Simulation summary

reaction 3 MoO2Br2(g) → Mo(s) + 2 MoOBr3(g) + 2 O2(g)
functional: rev-vdW-DF2
remark: this method missed its lab check, putting depositions too far uphill
reaction energy from total electronic energies: 10.22 eV
free energy of reaction, ΔGr, at 200 °C and a partial pressure of 1 bar for each gas: 9.31 eV
free energy of reaction, ΔGr, at 300 °C and a partial pressure of 1 bar for each gas: 9.13 eV
free energy of reaction, ΔGr, at 400 °C and a partial pressure of 1 bar for each gas: 8.95 eV

the reaction TaBr5(g) + 2 SiCl4(g) + 13/2 H2(g) → TaSi2(s) + 5 HBr(g) + 8 HCl(g)
functional: optB88-vdW//rev-vdW-DF2
remark: this method missed its lab check, putting depositions too far uphill
reaction energy from total electronic energies: 9.41 eV
free energy of reaction, ΔGr, at 200 °C and a partial pressure of 1 bar for each gas: 6.68 eV
free energy of reaction, ΔGr, at 300 °C and a partial pressure of 1 bar for each gas: 6.12 eV
free energy of reaction, ΔGr, at 400 °C and a partial pressure of 1 bar for each gas: 5.57 eV

reaction [ScCl3]2(g) → 2 ScCl3(s)
functional: rev-vdW-DF2
remark: this method missed its lab check, putting depositions too far uphill
reaction energy from total electronic energies: -2.75 eV
free energy of reaction, ΔGr, at 200 °C and a partial pressure of 1 bar for each gas: -1.50 eV
free energy of reaction, ΔGr, at 300 °C and a partial pressure of 1 bar for each gas: -1.25 eV
free energy of reaction, ΔGr, at 400 °C and a partial pressure of 1 bar for each gas: -1.01 eV

reaction Ru(EtCp)2(g) + 5 H2(g) → Ru(s) + 7 C2H4(g)
functional: RPBE//rev-vdW-DF2
remark: this method missed its lab check, putting depositions too far uphill
reaction energy from total electronic energies: 0.99 eV
free energy of reaction, ΔGr, at 200 °C and a partial pressure of 1 bar for each gas: -0.33 eV
free energy of reaction, ΔGr, at 300 °C and a partial pressure of 1 bar for each gas: -0.71 eV
free energy of reaction, ΔGr, at 400 °C and a partial pressure of 1 bar for each gas: -1.06 eV

reaction 3 Ir(acac)(CO)2(g) + 5 SiH3CH3(g) → Ir3Si5(s) + 3 CH3C(O)CHCCH2(g) + C2H4(g) + 9 CO(g) + 29/2 H2(g), acac: acetylacetonate
functional: r²SCAN+rVV10//rev-vdW-DF2
remark: this method missed its lab check, putting depositions too far uphill
reaction energy from total electronic energies: 14.13 eV
free energy of reaction, ΔGr, at 200 °C and a partial pressure of 1 bar for each gas: -0.44 eV
free energy of reaction, ΔGr, at 300 °C and a partial pressure of 1 bar for each gas: -2.98 eV
free energy of reaction, ΔGr, at 400 °C and a partial pressure of 1 bar for each gas: -5.54 eV

reaction NiCp(NO)(g) + AlH(CH3)2(g) → NiAl(s) + CpH(g) + HCN(g) + CO(g) + 5/2 H2(g)
functional: RPBE//rev-vdW-DF2
remark: this method missed its lab check, putting depositions too far uphill
reaction energy from total electronic energies: -0.26 eV
free energy of reaction, ΔGr, at 200 °C and a partial pressure of 1 bar for each gas: -2.68 eV
free energy of reaction, ΔGr, at 300 °C and a partial pressure of 1 bar for each gas: -3.10 eV
free energy of reaction, ΔGr, at 400 °C and a partial pressure of 1 bar for each gas: -3.51 eV

the reaction Ru(acac)2(CO)2(g) + 8/3 SiH2I2(g) → RuSi(s) + SiI4(g) + 2 CH3CHO(g) + 4/3 CH3CCH(g) + 2/3 SiI2(g) + 4 CO(g) + 3 H2(g), acac: acetylacetonate
functional: RPBE//rev-vdW-DF2
remark: this method missed its lab check, putting depositions too far uphill
reaction energy from total electronic energies: 6.16 eV
free energy of reaction, ΔGr, at 200 °C and a partial pressure of 1 bar for each gas: -0.50 eV
free energy of reaction, ΔGr, at 300 °C and a partial pressure of 1 bar for each gas: -1.73 eV
free energy of reaction, ΔGr, at 400 °C and a partial pressure of 1 bar for each gas: -2.95 eV

reaction Ti(C6H6)2(g) + 1/2 [Al(N(CH3)2)3]2(g) + 33/2 H2(g) → TiAl(s) + 3 CH3NCH2(g) + 12 CH4(g)
functional: rev-vdW-DF2
remark: this method missed its lab check, putting depositions too far uphill
reaction energy from total electronic energies: -8.14 eV
free energy of reaction, ΔGr, at 200 °C and a partial pressure of 1 bar for each gas: -5.64 eV
free energy of reaction, ΔGr, at 300 °C and a partial pressure of 1 bar for each gas: -5.58 eV
free energy of reaction, ΔGr, at 400 °C and a partial pressure of 1 bar for each gas: -5.46 eV

reaction 5/2 RuSi(s) + Ru(CO)5(g) → 5/2 SiO2(s) + 7/2 Ru(s) + 5 C(s)
functional: RPBE//rev-vdW-DF2
remark: this method missed its lab check, putting depositions too far uphill
reaction energy from total electronic energies: -8.75 eV
free energy of reaction, ΔGr, at 200 °C and a partial pressure of 1 bar for each gas: -6.70 eV
free energy of reaction, ΔGr, at 300 °C and a partial pressure of 1 bar for each gas: -6.31 eV
free energy of reaction, ΔGr, at 400 °C and a partial pressure of 1 bar for each gas: -5.91 eV

reaction 1/4 TiSi2(s) + SiH3Cl(g) → 3/2 Si(s) + 1/4 TiCl4(g) + 3/2 H2(g)
functional: r²SCAN+rVV10//rev-vdW-DF2
remark: this method missed its lab check, putting depositions too far uphill
reaction energy from total electronic energies: -0.23 eV
free energy of reaction, ΔGr, at 200 °C and a partial pressure of 1 bar for each gas: -0.58 eV
free energy of reaction, ΔGr, at 300 °C and a partial pressure of 1 bar for each gas: -0.64 eV
free energy of reaction, ΔGr, at 400 °C and a partial pressure of 1 bar for each gas: -0.70 eV

formation of solid NiSi2 from gaseous Ni(CH2CHCH2)2 and Si2H6 with release of 3 C2H2(g) and 5 H2(g)
functional: r²SCAN+rVV10//rev-vdW-DF2
remark: this method missed its lab check, putting depositions too far uphill
reaction energy from total electronic energies: 5.10 eV
free energy of reaction, ΔGr, at 200 °C and a partial pressure of 1 bar for each gas: 0.77 eV
free energy of reaction, ΔGr, at 300 °C and a partial pressure of 1 bar for each gas: 0.01 eV
free energy of reaction, ΔGr, at 400 °C and a partial pressure of 1 bar for each gas: -0.76 eV

the reaction 7/3 IrAl(s) + IrCl(CO)3(g) → Al2O3(s) + 10/3 Ir(s) + 3 C(s) + 1/6 [AlCl3]2(g)
functional: r²SCAN+rVV10//rev-vdW-DF2
remark: this method missed its lab check, putting depositions too far uphill
reaction energy from total electronic energies: -9.63 eV
free energy of reaction, ΔGr, at 200 °C and a partial pressure of 1 bar for each gas: -8.17 eV
free energy of reaction, ΔGr, at 300 °C and a partial pressure of 1 bar for each gas: -7.88 eV
free energy of reaction, ΔGr, at 400 °C and a partial pressure of 1 bar for each gas: -7.59 eV

the reaction 7 Al(CH3)3(g) + TiF4(g) → Al3Ti(s) + 4 AlF(g) + 21 CH3(g)
functional: optB88-vdW//rev-vdW-DF2
remark: this method missed its lab check, putting depositions too far uphill
reaction energy from total electronic energies: 41.64 eV
free energy of reaction, ΔGr, at 200 °C and a partial pressure of 1 bar for each gas: 28.87 eV
free energy of reaction, ΔGr, at 300 °C and a partial pressure of 1 bar for each gas: 26.60 eV
free energy of reaction, ΔGr, at 400 °C and a partial pressure of 1 bar for each gas: 24.37 eV

reaction 13 NiSi2(s) + Ni(acac)2(g) → 14 NiSi(s) + 2 SiO2(s) + 10 SiC(s) + 7 H2(g), acac: acetylacetonate
functional: rev-vdW-DF2
remark: this method missed its lab check, putting depositions too far uphill
reaction energy from total electronic energies: -15.15 eV
free energy of reaction, ΔGr, at 200 °C and a partial pressure of 1 bar for each gas: -18.74 eV
free energy of reaction, ΔGr, at 300 °C and a partial pressure of 1 bar for each gas: -19.17 eV
free energy of reaction, ΔGr, at 400 °C and a partial pressure of 1 bar for each gas: -19.61 eV

the reaction Rh(cod)Cp(g) + 13/4 chd(g) → Rh(s) + 65/12 C6H6(g) + 21/4 H2(g), chd: 1,3-cyclohexadiene, cod: 1,5-cyclooctadiene
functional: RPBE//rev-vdW-DF2
remark: this method missed its lab check, putting depositions too far uphill
reaction energy from total electronic energies: -1.53 eV
free energy of reaction, ΔGr, at 200 °C and a partial pressure of 1 bar for each gas: -6.48 eV
free energy of reaction, ΔGr, at 300 °C and a partial pressure of 1 bar for each gas: -7.28 eV
free energy of reaction, ΔGr, at 400 °C and a partial pressure of 1 bar for each gas: -8.10 eV

reaction Ru(cymene)(chd)(g) → Ru(s) + 21/2 C(s) + 11/2 CH4(g), chd: 1,3-cyclohexadiene, cymene: p-cymene
functional: r²SCAN+rVV10//rev-vdW-DF2
remark: this method missed its lab check, putting depositions too far uphill
reaction energy from total electronic energies: -5.69 eV
free energy of reaction, ΔGr, at 200 °C and a partial pressure of 1 bar for each gas: -8.79 eV
free energy of reaction, ΔGr, at 300 °C and a partial pressure of 1 bar for each gas: -9.35 eV
free energy of reaction, ΔGr, at 400 °C and a partial pressure of 1 bar for each gas: -9.90 eV